{"formula": "monoclinic Cs4IrO4", "sg": "C2/m", "xc": "r²SCAN", "elastic constant (C46) [GPa]": -0.8}
{"formula": "ScInF6", "sg": "R-3", "xc": "r²SCAN", "elastic constant (C15) [GPa]": -1.6}
{"formula": "cubic Ni3CuO", "sg": "Pm-3m", "xc": "r²SCAN", "elastic constant (C11) [GPa]": 304, "elastic constant (C12) [GPa]": 112, "elastic constant (C44) [GPa]": 44.9}
{"formula": "monoclinic Ag2ZrF7", "sg": "C2/c", "xc": "r²SCAN", "remark": "elastically unstable", "elastic constant (C11) [GPa]": 198, "elastic constant (C12) [GPa]": 87.5, "elastic constant (C13) [GPa]": 35.2, "elastic constant (C22) [GPa]": 125, "elastic constant (C23) [GPa]": 40.4, "elastic constant (C33) [GPa]": 97.4}
{"formula": "monoclinic Ba8Se3S4", "sg": "C2/m", "xc": "r2SCAN+rVV10", "elastic constant (C11) [GPa]": 88.2, "elastic constant (C12) [GPa]": 12.6, "elastic constant (C13) [GPa]": 12.9, "elastic constant (C22) [GPa]": 87.8, "elastic constant (C23) [GPa]": 13.2, "elastic constant (C33) [GPa]": 87.6}
{"formula": "monoclinic Bi7Ta3O18", "sg": "C2/m", "xc": "r²SCAN", "elastic constant (C11) [GPa]": 133, "elastic constant (C12) [GPa]": 43.3, "elastic constant (C13) [GPa]": 43.0, "elastic constant (C22) [GPa]": 264, "elastic constant (C23) [GPa]": 69.4, "elastic constant (C33) [GPa]": 181}
{"formula": "monoclinic La2CoCu2", "sg": "C2/m", "xc": "r²SCAN", "elastic constant (C11) [GPa]": 77.0, "elastic constant (C12) [GPa]": 46.4, "elastic constant (C13) [GPa]": 47.4, "elastic constant (C22) [GPa]": 77.3, "elastic constant (C23) [GPa]": 40.9, "elastic constant (C33) [GPa]": 81.5}
{"formula": "triclinic Nb3MoMn8", "sg": "P1", "xc": "r²SCAN", "elastic constant (C24) [GPa]": 1.7, "elastic constant (C25) [GPa]": 1.9, "elastic constant (C26) [GPa]": 0.4, "elastic constant (C34) [GPa]": -4.8, "elastic constant (C35) [GPa]": -0.7, "elastic constant (C36) [GPa]": -4.0}
{"formula": "tetragonal ScPt2In7", "sg": "I4/mmm", "xc": "r²SCAN", "elastic constant (C11) [GPa]": 141, "elastic constant (C12) [GPa]": 49.7, "elastic constant (C13) [GPa]": 66.7, "elastic constant (C33) [GPa]": 133, "elastic constant (C44) [GPa]": 33.9, "elastic constant (C66) [GPa]": 32.3}
{"formula": "Ti4GeSiC2", "sg": "P-6m2", "xc": "r²SCAN", "elastic constant (C11) [GPa]": 312, "elastic constant (C12) [GPa]": 79.7, "elastic constant (C13) [GPa]": 106, "elastic constant (C33) [GPa]": 328, "elastic constant (C44) [GPa]": 137}
{"formula": "BaTe6", "sg": "P21/m", "xc": "r2SCAN+rVV10", "remark": "elastically unstable", "elastic constant (C44) [GPa]": -4.1, "elastic constant (C55) [GPa]": 11.4, "elastic constant (C66) [GPa]": 3.6, "elastic constant (C15) [GPa]": -2.3, "elastic constant (C25) [GPa]": 1.1, "elastic constant (C35) [GPa]": 4.6}
{"formula": "tetragonal BaMg4Au2", "sg": "P42/mnm", "xc": "r²SCAN", "elastic constant (C11) [GPa]": 69.6, "elastic constant (C12) [GPa]": 35.0, "elastic constant (C13) [GPa]": 42.6, "elastic constant (C33) [GPa]": 74.8, "elastic constant (C44) [GPa]": 33.7, "elastic constant (C66) [GPa]": 21.3}
{"formula": "monoclinic LuBiO3", "sg": "C2/c", "xc": "r²SCAN", "elastic constant (C44) [GPa]": 47.3, "elastic constant (C55) [GPa]": 56.0, "elastic constant (C66) [GPa]": 43.2, "elastic constant (C15) [GPa]": 4.7, "elastic constant (C25) [GPa]": 8.8, "elastic constant (C35) [GPa]": -0.7}
{"formula": "triclinic Ti4Nb2Mo", "sg": "P-1", "xc": "r²SCAN", "elastic constant (C11) [GPa]": 211, "elastic constant (C12) [GPa]": 106, "elastic constant (C13) [GPa]": 89.2, "elastic constant (C22) [GPa]": 212, "elastic constant (C23) [GPa]": 117, "elastic constant (C33) [GPa]": 223}
{"formula": "FeUO4", "sg": "Pca21", "xc": "r2SCAN+U", "elastic constant (C44) [GPa]": 103, "elastic constant (C55) [GPa]": 40.4, "elastic constant (C66) [GPa]": 58.9}
{"formula": "rhombohedral CuSi64", "sg": "R-3m", "xc": "r²SCAN", "elastic constant (C11) [GPa]": 183, "elastic constant (C12) [GPa]": 58.1, "elastic constant (C13) [GPa]": 49.9, "elastic constant (C33) [GPa]": 191, "elastic constant (C44) [GPa]": 51.8, "elastic constant (C14) [GPa]": -12.4}
{"formula": "tetragonal Ba2AgZn4Si3", "sg": "P-4m2", "xc": "r²SCAN", "elastic constant (C11) [GPa]": 109, "elastic constant (C12) [GPa]": 30.7, "elastic constant (C13) [GPa]": 50.7, "elastic constant (C33) [GPa]": 93.1, "elastic constant (C44) [GPa]": 30.1, "elastic constant (C66) [GPa]": 31.1}
{"formula": "monoclinic BaIn3Bi2", "sg": "C2/m", "xc": "r2SCAN+rVV10", "elastic constant (C44) [GPa]": 7.9, "elastic constant (C55) [GPa]": 21.4, "elastic constant (C66) [GPa]": 13.2, "elastic constant (C15) [GPa]": 1.5, "elastic constant (C25) [GPa]": -3.0, "elastic constant (C35) [GPa]": -5.0}
{"formula": "orthorhombic BaLaAgTe3", "sg": "Cmcm", "xc": "r2SCAN+rVV10", "elastic constant (C11) [GPa]": 74.2, "elastic constant (C12) [GPa]": 28.7, "elastic constant (C13) [GPa]": 18.1, "elastic constant (C22) [GPa]": 51.4, "elastic constant (C23) [GPa]": 24.0, "elastic constant (C33) [GPa]": 66.4}
{"formula": "cubic MgRhBi", "sg": "F-43m", "xc": "r²SCAN", "elastic constant (C11) [GPa]": 132, "elastic constant (C12) [GPa]": 71.4, "elastic constant (C44) [GPa]": 31.6}
{"formula": "tetragonal Hf3Co2Ru", "sg": "P4/mmm", "xc": "r²SCAN", "elastic constant (C11) [GPa]": 317, "elastic constant (C12) [GPa]": 95.1, "elastic constant (C13) [GPa]": 97.1, "elastic constant (C33) [GPa]": 305, "elastic constant (C44) [GPa]": 81.9, "elastic constant (C66) [GPa]": 77.6}
{"formula": "L12 Pd3Pt", "sg": "Pm-3m", "xc": "r²SCAN", "elastic constant (C11) [GPa]": 252, "elastic constant (C12) [GPa]": 179, "elastic constant (C44) [GPa]": 86.6}
{"formula": "tetragonal VGa2Al", "sg": "I-4m2", "xc": "r²SCAN", "elastic constant (C11) [GPa]": 251, "elastic constant (C12) [GPa]": 106, "elastic constant (C13) [GPa]": 51.0, "elastic constant (C33) [GPa]": 276, "elastic constant (C44) [GPa]": 94.6, "elastic constant (C66) [GPa]": 134}
{"formula": "RbRe3Br10", "sg": "C2/m", "xc": "r2SCAN+rVV10", "elastic constant (C11) [GPa]": 22.5, "elastic constant (C12) [GPa]": 9.4, "elastic constant (C13) [GPa]": 10.2, "elastic constant (C22) [GPa]": 39.2, "elastic constant (C23) [GPa]": 18.1, "elastic constant (C33) [GPa]": 21.0}